Formula  Symmetry  Method  Result
SrCuAl  P4/nmm, tetragonal  r²SCAN  average Bader volume of Sr 24.8 Å³; average Bader volume of Cu 36.0 Å³; average Bader volume of Al 13.1 Å³
C28H28Br2N4O10Zn  P-1, triclinic  r2SCAN+rVV10  calculated lowest direct bandgap 2.72 eV
Tl3CoBr6  Cmc2_1, orthorhombic  r2SCAN+U+rVV10  thallium 6s density of states at the Fermi energy per eV per thallium atom 0.60; thallium 6p density of states at the Fermi energy per eV per thallium atom 0.053; cobalt 3d density of states at the Fermi energy per eV per cobalt atom 0.16; bromine 4p density of states at the Fermi energy per eV per bromine atom 0.61
Zr9Pt11  I4/m, tetragonal  r²SCAN  shortest Zr–Pt bond length 2.74 Å